First-principles data

According to r²SCAN, Re substituting for Ga in gallium mononitride (total magnetization (μB): 0 for q = +4, 1 for q = +3) (remark: an unsure charge correction; one charge would lose its carrier to a band; from an extrapolated curve; such barriers missed their lab check, and real ones can be far lower) has a classical barrier to electron trapping by the defect in charge state +4, from configuration-coordinate curves of 1.86 eV. According to r²SCAN with HSE06 band edges, Al substituting for C in 3C-carborundum (F-43m) (remark: a further charge may be stable; this method missed its lab check) has a lowest thermodynamically stable charge state of -1 e. At the scalar-relativistic r²SCAN level, a neutral Y atom interacting with a neutral Hf atom in vacuum (lowest electronic state found, unrestricted calculation) shows a ⟨S**2⟩ at r = 1.4 Å of 3.76, a ⟨S**2⟩ at r = 1.5 Å of 3.77, a ⟨S**2⟩ at r = 1.6 Å of 3.78, a ⟨S**2⟩ at r = 1.8 Å of 0.77, a ⟨S**2⟩ at r = 2 Å of 0.77 and a ⟨S**2⟩ at r = 2.2 Å of 0.77. At the r²SCAN level, tetragonal (P42/nmc) ZrO2 with uncompensated vacancies on 3.12% of the O sites (clamped to the polar phase's (111) plane at 0% biaxial strain, in its own lowest orientation, Zr32O62 cell) (remark: not checked against measurements) shows a direction-averaged optical permittivity of 5.53. At the rev-vdW-DF2//r²SCAN+rVV10 level, the reaction O-H* + Hf(NEtMe)4 → O-Hf(NEtMe)3* + HNEtMe (first ligand exchange) on alpha-cristobalite SiO2 (101) surface, single silanol coverage 4.9 /nm² (cell cross-section 1.63 nm² parallel to the surface) (remark: r2SCAN+rVV10 missed its lab check on barriers; a barrierless path may exist; a lower path may exist; other bonds change too) shows a ΔE‡_rev (adsorbed products) of 1.62 eV and an overall kinetic barrier for reaction and desorption (largest cumulative climb between any state and a later one) of 0.35 eV. According to r²SCAN + spin-orbit coupling + Boltzmann transport with a constant relaxation time, Pt2MgCa2 (Immm) (relaxed using the r2SCAN functional, a the shortest axis and c the longest) (remark: the same calculation in r2SCAN missed its lab check on Hall coefficients for a constant mean free path; a component's sign depends on the scattering that is assumed) has an ordinary R_H (B ∥ a, B → 0, 295 K) of -1.14 ×10⁻¹⁰ m³/C, an ordinary Hall coefficient R_0 at 295 K in a weak field parallel to b (negative for electron-like carriers) of -1.74 ×10⁻¹⁰ m³/C, an ordinary Hall resistivity per unit field ρ_H/B at 295 K for weak B along c (negative for electron-like conduction) of -1.63 ×10⁻¹⁰ m³/C and an orientationally averaged weak-field ordinary Hall coefficient at 295 K of -1.50 ×10⁻¹⁰ m³/C. According to ωB97M-V/SMD//B3LYP-D4, the second transition state in the aqueous cleavage of the Si-F bond of Si(SiH3)3-F (a cluster model of silicon after a halogen's etch) by OH⁻ (4 further explicit waters, etchant at 1 mol/L, associative path; at this point: Si-F breaks) has a Si–F(leaving group) Wiberg bond index of 0.14, an IAO net charge q(Si) of the central atom of 0.62 e and an IAO atomic charge on the departing F atom of -0.71 e. According to r²SCAN on HSE06 geometries, a N interstitial in aluminium nitride (charge -2, spin 1/2, about Cs symmetry, nucleus: Al with 4 N at 1.77 to 1.90 Å, 3.1 Å from the atom with the most spin) (remark: this charge is never the stable one; the sign means little, as η is near 1) has a ²⁷Al nuclear quadrupole coupling constant (NQCC) of -10.6 MHz. According to DLPNO-CCSD(T)/CBS//B3LYP-D4 plus ωB97M-V/SMD solvation, the Si–H cleavage reaction of SiHF2-H with HF2⁻ in water (extra explicit waters: 3, etchant: 1 M, mechanism: associative) (remark: this method missed its lab check; no saddle was found, so a constrained structure stands in for it; in ωB97M-V/SMD it lies below a neighboring minimum, so is no barrier from that side) has a Gibbs energy of activation Δ‡G for TS1 measured from the isolated reactants (formation of the Si-F bond, 25 °C) of 27.2 kJ/mol. At the r²SCAN level, V_O with added N near the a-Al2O3/a-In3GaZn2O8 interface (distance from interface 2 into the amorphous In3GaZn2O8: 0.6 Å) (remark: one site in one model; the glass itself may hold the carrier; the same calculation in HSE06 missed its lab check) shows a +1/0 CTL referenced to the VBM of amorphous In3GaZn2O8 of 0.60 eV and a 0/-1 CTL referenced to the VBM of amorphous In3GaZn2O8 of 0.97 eV. At the transition-state theory on optB88-vdW//r²SCAN+rVV10 level, MoCl5 adsorbed on a full inhibitor layer of butyl(dimethylamino)dimethylsilane (bound by SiMe2(nBu)(NMe2) → SiC8H20N* + ½ H2; 2.0 per nm²) on Mo (110), bare (cell footprint 1.54 nm²) (remark: not checked against measurements; the adsorbed precursor is ionized, so this holds only at about one per cell; with estimated vibrations) shows an Arrhenius activation energy for molecular desorption (400 °C) of 2.15 eV, a log10 of the first-order rate constant for molecular desorption in s⁻¹ at 250 °C of -3.9, a log10 of the first-order rate constant for molecular desorption in s⁻¹ at 400 °C of 0.7 and a log10 of the first-order rate constant for molecular desorption in s⁻¹ at 550 °C of 3.6. According to ωB97M-V//ωB97X-D3(BJ), the gas-phase dissociative ionization e⁻ + GeH2(thf) → GeH2 + THF⁺ + 2 e⁻ (thf: tetrahydrofuran) (remark: not checked against measurements) has a thermochemical onset at 0 K of 9.97 eV.